| Crystal | Space group | Case | measured | Theory | Calculated energy band gap [eV] |
|---|---|---|---|---|---|
| β-BeO | - | uniaxial ε_[110] = +2%, ε⊥ = 0 | unstrained BeO (wurtzite, P63mc): band gap 10.5 eV (approximate value) | GLLB-SC | 10.78 |
| orthorhombic Nb₅Ru | Cmmm, no. 65 | - | - | DFT-HSE06 | 0.00 |
| monoclinic MgAs₂ | P2₁/m, no. 11 | - | - | HSEsol | 0.00 |
| Ga2AlAsS3 | Cm | - | - | DFT (LDA) | 0.78 |